With PBEsol on rescaled r2SCAN geometries, we obtain for (100) cleavage with O occupying interstitial sites on the fracture plane in TiN in No. 225 (O at 2.79 atoms per nm² = 1 per 4 primitive cells of the plane, no net charge, fracture between atomic planes spaced 2.12 Å, Ti+N-terminated on both sides) (remark: not checked against measurements) a change in the rigid work of separation per O atom (from the pure crystal's) of -2.37 eV, a peak traction (in rigid separation, estimated at r2SCAN's peak opening) of 19.0 GPa and a relative change in the peak traction (from the pure crystal's, estimated at r2SCAN's peak opening) of -43.3 %.